Simulation summary

1. Sc5S6 (C2/m, No. 12), Mn as a dilute alloying solute: r2SCAN meta-GGA (remark: it replaces Sc) solution energy at the solubility limit 0.24 eV, misfit volume ΔV 0.2 Å³ per solute atom, solute magnetic moment 4.3 Bohr magnetons
2. L10 MnIr (P4/mmm), dilute Co solute: r2SCAN meta-GGA (remark: it replaces Ir) solution energy at the solubility limit 0.16 eV, misfit volume ΔV -1.5 Å³ per solute atom, solute magnetic moment 1.7 Bohr magnetons
3. TiPt8 (I4/mmm), dilute Te solute: r2SCAN meta-GGA (remark: it replaces Ti) solution energy at the solubility limit 1.25 eV, misfit volume ΔV 7.3 Å³ per solute atom
4. SRO (R-3c, No. 167), Cu as a dilute alloying solute: r2SCAN meta-GGA (remark: it replaces Ru) solution energy at the solubility limit -0.30 eV, misfit volume ΔV 2.0 Å³ per solute atom, solute magnetic moment 0.4 Bohr magnetons